Calculated properties

According to r2SCAN, the S-Zn pair (S_As–Zn_Ga) in CuAu-I ordered In0.5Ga0.5As (ordered model with (001) planes alternately In and Ga (mostly random in practice), defect charge 0, symmetry Cs) has a S–Ga bond length at the defect (64-site supercell, single k-point) of 2.464 Å and a total spin moment m_spin of 0 μB.